formula & space group & case & theory & remark & highest-frequency Γ mode without LO–TO splitting [1/cm] \\
\hline
TiAg2In & P2/m & - & PET-OMat-S (machine-learned potential) & without LO-TO splitting & 208 \\
Ni$_{2}$NbSi$_{2}$ & #139 & - & LDA & without LO-TO splitting & 560 \\
V$_{2}$WS$_{6}$ & #148 & - & rVV10 & without LO-TO splitting & 410 \\
Al$_{3}$InAsSb$_{3}$ & #8 & +3% biaxial strain in the (001) plane, other dimensions held & r2SCAN & without LO-TO splitting & 313 \\
germanium(II) oxide (GeO) & #44 & at 4 GPa & LDA & without LO-TO splitting & 554 \\
Pb$_{5}$MgSSe$_{5}$ & #10 & +1.5% biaxial strain in the (001) plane & PBEsol & without LO-TO splitting & 201 \\
NiAs-type chromium monotelluride & - & - & r2SCAN & without LO-TO splitting & 204 \\
CsAgTe & P-6m2 & - & LDA & without LO-TO splitting & 150 \\